Simulation summary

Formula & Space group & Theory & Result \\
\hline
BaAl4 & I4/mmm & DFT (r2SCAN) & mean ε2 over 800–2500 nm (interband only, no Drude term) 23 \\
ordered CaIn$_{2.5}$Ga$_{0.5}$ & I4/mmm & DFT (r2SCAN) & interband ε$_{2}$ at 3 eV 4.3; interband ε$_{2}$ at 5 eV 4.9 \\
LiRb2AsO4 & Cmc21, No. 36 & hybrid DFT (HSE06) & computed bandgap energy 5.67 eV \\
In2(HPO3)3 & P63/m & DFT (r2SCAN) & electron effective mass m* 1.00 m_0 \\